Simulation summary

r2SCAN gives a Ga atom (bonded to 5 O; 3.89 Å from the defect) at interstitial H (charge -1; as H on metal; nearest metals Ga at 1.8 Å, In at 1.8 Å, Zn at 2.9 Å, In at 3.0 Å and In at 3.3 Å) in amorphous InGaZnO_x (In/Ga/Zn molar ratio 3/1/2) (remark: such values missed their lab check; a learned potential made the glass; usually not the lowest form at this charge) a quadrupole coupling C_Q of ⁷¹Ga of 4.1 MHz and a field-gradient asymmetry η of 0.78.

rev-vdW-DF2 gives inward diffusion of B at the Al-terminated θ-CuAl2(001) surface (1.4 B atoms/nm², from its most stable site on the surface to that up to 2.15 Å deep) (remark: not checked against measurements) an overall barrier (without zero-point energy) of 0.97 eV, a zero-point correction to the barrier of -0.03 eV and a rate prefactor (300 °C) of 8.4e+12 s⁻¹.

HSE06 + Boltzmann transport with a constant relaxation time predicts that NiLuB4 in Pbam (r2SCAN structure, axes c < a < b) (remark: the same calculation in r2SCAN missed its lab check on Hall coefficients for a constant mean free path; the mean Hall coefficient's sign depends on the scattering that is assumed; so anisotropic that a polycrystal's value can lie far from the mean) has an ordinary weak-field Hall coefficient at 295 K (negative if electron-like) (field along a) of 1.04 ×10⁻¹⁰ m³/C, an ordinary weak-field Hall coefficient at 295 K (negative if electron-like) (field along b) of 0.314 ×10⁻¹⁰ m³/C, an ordinary weak-field Hall coefficient at 295 K (negative if electron-like) (field along c) of 4.34 ×10⁻¹⁰ m³/C and an ordinary weak-field Hall coefficient at 295 K (negative if electron-like) (averaged over directions) of 1.90 ×10⁻¹⁰ m³/C.

CCSD(T)//ωB97X-D3(BJ) gives dissociative ionization of gas-phase POF by electron impact to give PO⁺ + F + 2e⁻ (remark: not checked against measurements) a thermochemical threshold energy at 0 K of 13.94 eV.

r2SCAN gives an O atom (bonded to 2 In and 1 Ga; to 2 In, 1 Ga and 1 Zn without the defect; 3.55 Å from the defect) at an O vacancy holding one H (charge -1; as H on metal; the missing O was bonded to 2 In and 1 Zn; nearest metals In at 1.9 Å, Zn at 2.2 Å, In at 2.2 Å, Ga at 3.3 Å and Ga at 3.6 Å) in amorphous InGaZnO4 (remark: not checked against measurements; a learned potential made the glass; it may ionize in a larger cell; metals trap two of the electrons, and in HSE06 such forms are almost never as stable as charge +1; includes a lasting rearrangement of the glass; without the cell's charged background, about 0.2 eV higher per unit of positive charge; with the core hole its sign may differ) an initial-state O 1s binding-energy shift (relative to its element's mean in the defect-free film) of 0.03 eV and an initial-state O 1s binding-energy shift (relative to the same atom without the defect) of 0.06 eV.

r2SCAN+rVV10 gives a single Ru adatom on Au(111) a distance to the nearest Au atom (at its lowest site) of 2.60 Å, a height above the clean surface's outermost atom (at its lowest site) of 1.83 Å, a Bader charge (at its lowest site) of 0.45 e, a magnitude of its Hirshfeld spin moment (at its lowest site) of 2.82 μB and an energy in the hcp hollow less that in the fcc hollow of 0.063 eV.

PBEsol predicts that a (111)-oriented SrTiO3/BaTiO3 perovskite superlattice (1 and 3 cation planes in turn, stress-free, space group R3m, pseudocubic axes a ≤ b ≤ c, single domain at 0 K and fixed strain) (remark: the same calculation in r2SCAN+rVV10 missed its lab check; functionals disagree over twofold along one direction; the cell is polar, so this may be a frozen ferroelectric's response; omits the quantum motion that keeps real SrTiO3 non-polar) has a mean static permittivity of 80.8, a static permittivity normal to the layers of 45.9, a static permittivity along a of 81.0, a static permittivity along b of 81.0 and a static permittivity along c of 80.4.

B2GP-PLYP-D3(BJ)//ωB97X-D3(BJ) gives electron attachment to an isolated CoF(OH) molecule with dissociation into neutral CoF and the OH⁻ anion (remark: not checked against measurements; an electronic state is unsure; a ground state's spin is unsure) a thermochemical threshold energy at 0 K of 2.67 eV.

PBEsol + Landauer transport gives the fcc Cu(111)–B20 CoSi(001) contact (listed from the bottom up, matched at 14:4 surface cells, strained by up to 0.5%, each crystal's close-packed rows turned from the last one's by 8°) (remark: the same calculation in r2SCAN missed its lab check on sharp joins of pure metals; an idealized interface; sensitive to the cell, as the crystal has few channels; its magnetic state is unsure) a specific resistance of one spin channel alone (spin up) of 45.8 fΩ m² and a specific resistance of one spin channel alone (spin down) of 45.7 fΩ m².

HSE06 gives Li_Hf in monoclinic hafnium dioxide in P2_1/c (net spin 1 μB at charge -2 and 0 μB at charge -3) (remark: one charge is never the lowest (negative U)) a mass-weighted displacement ΔQ between the charge states (-2/-3) of 3.05 amu^½ Å and a largest displacement of an atom between the charge states (-2/-3) of 0.27 Å.

r2SCAN gives an O atom (bonded to 3 In and 1 Zn at 1.94 to 2.29 Å) in amorphous InGaZnO_x (In/Ga/Zn molar ratio 5/1/6) (defect-free, quenched sample 1) (remark: such values missed their lab check; a learned potential made the glass) a quadrupole coupling C_Q of ¹⁷O of 2.03 MHz and a field-gradient asymmetry η of 0.56.

TASK on r2SCAN geometries predicts that Si3Ge (space group P-4m2) in which As replaces 1.56% of the Ge atoms (1.9×10²⁰ cm⁻³) (ordered alloy, periodic array of neutral dopants, at the undoped r2SCAN lattice, no spin-orbit coupling) (remark: the same calculation in HSE06 missed its lab check) has a calculated change in the band gap on doping (between the host-like band edges) of -0.042 eV.

r2SCAN gives an O atom (bonded to 1 In and 3 Zn; 2.80 Å from the defect) at interstitial H (charge +1; as a hydroxyl; nearest metals Zn at 2.3 Å, Zn at 2.4 Å, Zn at 2.5 Å, Zn at 2.6 Å and Zn at 2.7 Å) in In-Zn-O in the amorphous phase (In:Zn at. ratio 1:3) (remark: not checked against measurements; a learned potential made the glass; without the cell's charged background, about 0.2 eV higher per unit of positive charge; with the core hole its sign may differ) an initial-state O 1s binding-energy shift (relative to its element's mean in the defect-free film) of 0.59 eV and an initial-state O 1s binding-energy shift (relative to the same atom without the defect) of 0.05 eV.

HSE06 on r2SCAN+rVV10 geometries predicts that polar orthorhombic (Pca21) HfO2 with Ca on 3.12% of the cation sites and compensating vacancies on 1.56% of the O sites ((001) film at 0% biaxial strain, one quasi-random Hf31CaO63 cell, uniform polarization reversal with oxygen crossing the cation planes, through Pbcm) (remark: not checked against measurements) has a switching barrier of 196.7 meV per formula unit.

r2SCAN predicts that F on O's site next to Mg on In's site in bixbyite In2O3 in Ia-3 (charge 0, on the In site with 6 O at 2.18 Å, atom: Mg with 5 O at 2.06 to 2.14 Å and 1 F at 2.17 Å, part of the defect) has a Bader charge of Mg (ground state) of 1.70 e.

r2SCAN+rVV10 gives the reaction Ru(EtCp)2 → C14H17Ru* + H* (by C-H scission; Ru(EtCp)2 = bis(ethylcyclopentadienyl)ruthenium) at a full inhibitor layer of trichloro(propyl)silane (bound by Si(nPr)Cl3 → SiC3H7Cl2* + Cl*; 2.0 per nm²) on bare Cu(111) (1.48 nm² cell) (remark: not checked against measurements; an unconfirmed saddle; the inhibitors move aside, over an unknown barrier) a transition-state energy (relative to the separated reactants) of 0.65 eV, an activation barrier (from the adsorbed state) of 1.50 eV and a shift of the transition-state energy by the inhibitor (inhibited less uninhibited surface, each at its best site) of 0.69 eV.